Simulation summary

We ran HLE17 on Cs$_{2}$NaCoC$_{6}$N$_{6}$ [Fm$\bar{3}$m, cubic] and found that its calculated minimum direct band gap is 4.504 eV.

When C$_{6}$H$_{11}$NO$_{5}$ [P1, triclinic] (under uniaxial strain of +0.5% in the [010] direction) is calculated with DD-r2SCANH, the calculated minimum direct band gap is 9.345 eV.

In experiments on unstrained SiC (3C, F-43m), the smallest direct gap is 6.0 eV (298 K). When carborundum [P3m1, trigonal] (under uniaxial strain of -1% in the [1$\bar{1}$00] direction) is calculated with HSE06 hybrid DFT, the calculated minimum direct band gap is 3.876 eV, the median ħω of optical transitions is 8.933 eV, the strain energy is 1.643 meV atom⁻¹ and the σ$_{uniaxial}$ (tensile > 0) is -5.055 GPa.

We ran HSE06 hybrid DFT on CsPdC$_{2}$N$_{2}$Br [I4/mmm, tetragonal] (2 GPa) and found that its calculated minimum direct band gap is 2.546 eV.

When LuBiC$_{3}$N$_{6}$ [R3, rhombohedral] (under biaxial strain of -2% in the (0001) plane) is calculated with HLE16, the calculated minimum direct band gap is 3.573 eV.

When dolomite (CaMgC$_{2}$O$_{6}$) (+1.6% strain along [11$\bar{2}$0], no Poisson relaxation) is calculated with DD-r2SCANH, the calculated minimum direct band gap is 10.28 eV.

When Cs$_{2}$CaPbBr$_{6}$ [Fm$\bar{3}$m, cubic] is calculated with B3LYP, the calculated minimum direct band gap is 4.993 eV.

We ran HSE06 hybrid DFT on MgCd$_{6}$S$_{7}$ [R3m, rhombohedral] (under biaxial strain of -0.75% in the (0001) plane) and found that its calculated minimum direct band gap is 2.343 eV, its strain energy is 1.113 meV atom⁻¹ and its average in-plane stress (tensile positive) is -0.772 GPa.

Experimentally, unstrained CrSi2 (P6222) has a smallest direct gap of 0.67 eV (optical absorption). We ran WC on hexagonal chromium disilicide (under biaxial strain of -0.75% in the (0001) plane) and found that its calculated minimum direct band gap is 0.553 eV.

We ran HSE06 hybrid DFT on CsSbTe$_{2}$ [R3m, rhombohedral] and found that its calculated minimum direct band gap is 1.661 eV.

When BaCaPb [P4/nmm, tetragonal] is calculated with HSE06 hybrid DFT, the calculated minimum direct band gap is 0.628 eV, the Voigt–Reuss–Hill shear modulus is 16.38 GPa, the Hill-averaged Young's modulus is 40.59 GPa, the single-crystal elastic constant C11 is 52.55 GPa, the single-crystal elastic constant C12 is 5.62 GPa and the single-crystal elastic constant C13 is 18.22 GPa.

We ran r2SCAN meta-GGA on Ca$_{2}$HfO$_{4}$ [I4/mmm, tetragonal] and found that its calculated minimum direct band gap is 4.385 eV.